## orthorhombic HfO2 (Pca21, #29), Zr_Hf–Ta_Hf pair, charge 0, spin 1/2, about C1 symmetry, nucleus: Hf with 7 O at 2.04 to 2.24 Å, 3.5 Å from the atom with the most spin
PBEsol on HSE06 geometries results
remark: hardly checked against measurements for such a metal; the electron may be partly the host's own; the isotropic part lacks core polarization
¹⁷⁷Hf isotropic hyperfine parameter a_iso: 9.64 MHz
¹⁷⁷Hf dipolar HFC A_dip (A∥ = A_iso + 2A_dip): 0.30 MHz

## 4H-SiC (P63mc), Pd on Si's site, 4H polytype, charge -2, spin 1, on the hexagonal site of Si, about C3v symmetry, nucleus: C with 3 Si at 1.81 to 1.83 Å and 1 Pd at 2.09 Å, 2.09 Å from the atom with the most spin, mean of 3 alike
DD-PBE0 on HSE06 geometries results
remark: the ground state is unsure
¹³C Fermi contact term a: 16.0 MHz
¹³C anisotropic hyperfine parameter b (A∥ = a + 2b): 10.0 MHz
spin density integrated over the atom's Voronoi cell: 0.236 electrons

## amorphous InGaZnO4 with a surface OH density of 6.9 nm⁻², band of the Zn-O stretch of O bonded to Al and two Zn (2 modes per cell) at the reacting site after the step O-H* + O-AlCl2* → (O)2AlCl* + HCl (earlier: AlCl3 monomer binds at O-H and loses Cl as HCl), 1.2 nm² cell
DFT-PBEsol results
remark: not checked against measurements; one small patch, and a learned potential made the glass; other bonds also changed, which the equation doesn't show; the product may have lower forms
per-cell infrared absorption intensity for light polarized normal to the surface: 21 km/mol

## Li-Ga co-doped h-BN-like ZnO (25% Li, 25% Ga of cation sites), constrained to be planar, stress-free, one quasi-random Zn24Li12Ga12O48 cell
r²SCAN+rVV10 results
effective CN of O: 4.2
mean bond length around O: 1.980 angstrom

## the aqueous cleavage of the Si-N bond of Si(SiH3)3-NHSiH3 (a cluster model of silicon-rich nitride) by H3PO4, 3 further explicit waters, etchant at 1 mol/L, direct path with no adduct
ωB97M-V/C-PCM//B3LYP-D4 results
remark: this method missed its lab check; no saddle was found, so a constrained structure stands in for it
Gibbs free energy of the transition state (Si–O formation, Si–N cleavage) relative to the separated reactants at 25 °C: 74.4 kJ mol⁻¹

## amorphous gallium-zinc oxide (2:1 Ga:Zn), Ga atom (bonded to 4 O; 1.96 Å from the defect) at an O vacancy with one H 3.4 Å away (charge +1; as H on metal; the missing O was bonded to 2 Ga and 1 Zn; the metals nearest to the vacant site are Ga at 1.7 Å, Ga at 2.0 Å, Zn at 2.1 Å, Ga at 3.3 Å and Zn at 3.4 Å)
HSE06 on r²SCAN geometries results
remark: such values missed their lab check; a learned potential made the glass
⁷¹Ga quadrupole coupling constant (C_Q): -16.6 MHz

## first intermediate in the wet F⁻ etch of silicon nitride, cleaving the Si-N bond of the cluster model SiF3-NHSi(NH2)3 in aqueous solution, 3 further explicit waters, etchant at 1 mol/L, associative path; at this point: adduct
B3LYP-D4/C-PCM results
Si–N(leaving group) distance: 1.710 angstrom

## amorphous indium-zinc oxide (1:3 In:Zn), Zn atom (neighbours O at 1.92, 1.95 and 2.03 Å; H at 1.75 Å; nearest metal Zn at 2.96 Å; 1.75 Å from the defect) at an O vacancy holding one H (charge +1; as H on metal; the missing O was bonded to 4 Zn; nearest metals Zn at 1.9 Å, Zn at 2.0 Å, Zn at 2.1 Å, Zn at 2.7 Å and Zn at 3.4 Å)
DFT-r2SCAN results
remark: such values missed their lab check; a learned potential made the glass
C_Q (e²qQ/h) of ⁶⁷Zn: -20.0 MHz
quadrupole asymmetry parameter η: 0.23

## orthorhombic TiSi2 (Cmcm, #63), Li_Si, the lowest of the inequivalent sites
RPBE on r²SCAN geometries results
remark: not checked against measurements
solution energy of Li relative to bulk Li and bulk Si: 0.08 eV

## Si3N4 on polar Al0.25Ga0.75N surfaces, Si atom (bonded to 4 N at 1.65 to 1.86 Å; 3.3 Å from the defect's centre; 5.1 Å into the amorphous Si3N4 from the interface at the metal face (0001) of Al0.25Ga0.75N) at interstitial H (charge +1; 4.7 Å into the amorphous Si3N4 from the interface at the N face (000-1) of Al0.25Ga0.75N) in a stack
HSE06 ΔSCF results
remark: atoms' shifts narrowly missed their lab check; one small model of the interface; the frozen core made Si's shifts 12% too large in test molecules
Si 2p chemical shift from the average binding energy in the bulk-like region of the amorphous Si3N4 in the absence of the defect: 0.69 eV

## zinc-blende Si0.5Ge0.5, V_Si–Sn_Ge pair, an ordered alloy, in its lowest form at each charge
DFT-r2SCAN results
remark: not checked against measurements
V_rel (q = -2, EF = VBM): -11.8 Å³
V_rel (q = -2, EF = CBM): -6.2 Å³
∂E^f/∂ε_biax, (001) plane, tensile ε > 0, q = -2, EF = VBM: 81 meV/%
dE_f/dε for uniaxial stress ∥ [110] (ε > 0 in tension, q = -2, EF = E_VBM, min. over orientations): -39 meV/%
formation energy change per unit tensile strain under [110] uniaxial stress, highest value over orientations, q = -2, EF at the valence band maximum: 117 meV/%

## a bilayer of MoSSe (S-Mo-Se from the bottom) on MoSSe (Se-Mo-S from the bottom) sliding from AbA BcB to AbA CaC stacking, at -2% biaxial strain, sites lettered from the bottom, anions in capitals
optB86b-vdW results
remark: not checked against measurements; sensitive to the choice of valence shells
interlayer binding energy: 25.46 meV/Å^2
interlayer sliding barrier: 15.60 meV per unit cell
areal sliding energy barrier: 1.803 meV/Å^2
critical shear stress for interlayer sliding: 500 MPa

## reaction Rh(EtCp)(cod)* → Rh(cyclo[CH2CH2CHCHCH2CHCHCH])(EtCp)* + H* on Rh(111) precovered with 10.2 H per nm², 1.57 nm² cell, cod: 1,5-cyclooctadiene
harmonic transition-state theory on rev-vdW-DF2 results
remark: this method missed its lab check on clean surfaces' barriers; any barrier to entering the layer is left out; may be too fast, as any rise to the separated fragments isn't counted
log10 γ (reaction probability per gas-phase collision with the surface, no blocking by the layer, 300 °C): 0.0

## hydroxylated α-cristobalite SiO2(101) (single silanols, 4.9 OH/nm²), band of the symmetric Si-O stretch of O bonded to two Si (mixed with the symmetric Si-O stretch of O bonded to C and Si; skeletal bend at Si bonded to four O; one mode per cell) at the reacting site after the step O-H* + Si(nPr)(OMe)3 → O-Si(OMe)3* + C3H8, 1.6 nm² cell
DFT-PBEsol results
remark: not checked against measurements; the product may have lower forms
per-cell infrared absorption intensity for light polarized normal to the surface: 4.8 km/mol

## AlN(0001), with three F for every four top Al atoms, after replacing 2.0 N per nm² by 3 F each, removal of one surface atom as AlF3(g), 1.00 nm² cell
r²SCAN+rVV10 results
remark: not checked against measurements; a rebuilt layer, which a real surface needn't reach; an upper bound; the polar slab has an unscreened field
energy of removal at the most favourable site found, using surface ligands where any are needed: 3.92 eV

## rutile GeO2 (P42/mnm), Co on Ge's site, charge -2, spin 3/2, about D2h symmetry, nucleus: Ge with 6 O at 1.81 to 1.96 Å, 3.4 Å from the atom with the most spin, mean of 4 alike
DD-PBE0 on HSE06 geometries results
⁷³Ge quadrupolar coupling constant: -13.0 MHz
spin density integrated over the atom's Voronoi cell: 0.002 electrons

## Ga2O3 with an amorphous structure, O atom (bonded to 3 Ga; 2.38 Å from the defect) at interstitial H (charge -1; as H on metal; nearest metals Ga at 1.7 Å, Ga at 1.9 Å, Ga at 2.8 Å, Ga at 3.2 Å and Ga at 3.3 Å)
DFT-r2SCAN results
remark: not checked against measurements; a learned potential made the glass; usually not the lowest form at this charge; without the cell's charged background, about 0.2 eV higher per unit of positive charge; with the core hole its sign may differ
initial-state oxygen 1s core-electron binding energy minus its mean value in the film without defects: 0.18 eV
O 1s binding energy shift in the initial-state approximation, relative to the same atom without the defect: -0.32 eV

## gaseous HfBr(NMe2)2, name: bromobis(dimethylamido)hafnium
G0W0@ωB97X-D3(BJ)//ωB97X-D3(BJ) results
remark: not checked against measurements
ionisation energy of occupied level 7, counted from the highest, degenerate levels grouped: 11.7 eV
ionisation energy of occupied level 8, counted from the highest, degenerate levels grouped: 11.9 eV
ionisation energy of occupied level 9, counted from the highest, degenerate levels grouped: 13.2 eV
ionisation energy of occupied level 10, counted from the highest, degenerate levels grouped: 13.5 eV
ionisation energy of occupied level 11, counted from the highest, degenerate levels grouped: 14.1 eV
ionisation energy of occupied level 12, counted from the highest, degenerate levels grouped: 15.3 eV

## thermal ALD of W on W(110) from W(C6H6)2, then O2, doses: 10 Pa for 2 s then 100 Pa for 10 s, with 5 s purges
a mean-field microkinetic model on RPBE//rev-vdW-DF2 (worse than guessing on published processes) results
remark: this model missed its lab check; the growth of metal is probably false, as such processes give oxides; the model has no sink for the precursor's carbon, so any that stays limits growth; saturation is unsure, as dense layers rebuild the surface; no growth of W, with solid W17O47 favoured; that may be false, as this functional puts deposition too far uphill
net GPC (W, 300 °C): 0.00 atoms/nm²
net GPC (W, 400 °C): 0.013 atoms/nm²

## V_Al near the Al2O3/Al0.25Ga0.75N(0001) interface, 3.4 Å into the Al0.25Ga0.75N from interface 1, the Ga face, (0001), of Al0.25Ga0.75N against Al2O3, at a site bonded to 4 N
HISS results
remark: one site in one model; a broken-symmetry spin state; the same calculation in HSE06 missed its lab check
ε(+1/0) − E_VBM, Al0.25Ga0.75N: 1.42 eV

## alpha-Al2O3, O_i–Hf_Al pair, charge 0, spin 1/2, about C1 symmetry, nucleus: O with 4 Al at 1.86 to 1.98 Å, 2.27 Å from the atom with the most spin
r²SCAN on HSE06 geometries results
remark: this charge is never the stable one; in a test radical the isotropic part was over 25% off the all-electron value
¹⁷O A_iso: -23.9 MHz
electron–nuclear dipolar coupling constant T for ¹⁷O (A∥ = A_iso + 2T): -7.37 MHz

## ordered Hf0.5Zr0.5O2 (Pc, #7), H_i–Al_Hf pair, polar orthorhombic phase, Hf and Zr in alternate (001) planes, charge -1, spin 1/2, about C1 symmetry, nucleus: H with 1 O at 0.98 Å and 1 Zr at 2.46 Å, part of the defect, 3.0 Å from the atom with the most spin
DD-PBE0 on HSE06 geometries results
remark: this charge is never the stable one
¹H Fermi contact coupling: 3.90 MHz
T(¹H) (A∥ = A_iso + 2T): 1.62 MHz
spin density integrated over the atom's Voronoi cell: 0.003 electrons

## Al7BN8 (Cm), Ni on B's site, an ordered alloy, with the pure elements as reservoirs
rev-vdW-DF2 with HSE06 band edges results
remark: not converged with the cell's size; not checked against measurements
formation energy with the Fermi level at midgap: 2.48 eV
energetically most favorable charge state, Fermi level halfway between VBM and CBM: -1 e

## anatase TiO2 (I41/amd) with F/(F+O) = 1.56% (9.1×10²⁰ cm⁻³), periodic array of neutral dopants, at the undoped r2SCAN lattice, no spin-orbit coupling
LAK on r²SCAN geometries results
remark: not checked against measurements
height of the Fermi level above the conduction band bottom in the undoped crystal with the same free-electron density and a uniform neutralising background: 0.308 eV